First-principles data

- pristine iridium (111) substrate, Br atom (in Br2Si; bonded to Si) of reacted SiBr4 (split into Br2Si (on Ir) and 2 × Br (on Ir)), coverage 0.98 per nm²: r2SCAN ΔSCF on r2SCAN+rVV10 geometries (remark: not checked against measurements; other products may be lower) core-level Br 3d5/2 binding-energy shift (relative to Br bonded to Si in gaseous SiBr4, after adding the adsorbate-free surface's work function) -1.88 eV, initial-state part of the Br 3d5/2 shift (relative to Br bonded to Si in gaseous SiBr4, after adding the adsorbate-free surface's work function) 0.32 eV, final-state (screening) part of the Br 3d5/2 shift (relative to Br bonded to Si in gaseous SiBr4, after adding the adsorbate-free surface's work function) -2.20 eV
- zinc-blende InAs in F-43m, Ge on As's site: DD-RSH-CAM (remark: this charge state isn't settled) distance from the Ge atom to its nearest neighbour, In (charge +1) 2.58 Å, displacement of the Ge atom from the lattice site (charge +1) 0.02 Å
- hydroxylated α-cristobalite SiO₂(101) (single silanols, 4.9 OH/nm²), O atom (in HHfI2O; bonded to H and Hf; accepting an H bond from O) of the adsorbed product of the step O-HfI3* + H2O → O-HfI2(OH)* + HI (earlier: HfI4 binds at O-H and loses I as HI), coverage 0.61 per nm²: r2SCAN ΔSCF on r2SCAN+rVV10 geometries (remark: not checked against measurements; the product may have lower forms) core-level O 1s binding-energy shift (relative to O bonded to 2 H in gaseous H2O) -2.04 eV, initial-state part of the O 1s shift (relative to O bonded to 2 H in gaseous H2O) 0.72 eV, final-state (screening) part of the O 1s shift (relative to O bonded to 2 H in gaseous H2O) -2.76 eV
- the reaction CH3C(CH2)(CH3)N* → CH3C(CH2)CH3* + N* on Mo/N-terminated β-Mo2N(001): rev-vdW-DF2 (remark: not checked against measurements) reaction energy (each species adsorbed separately) -0.37 eV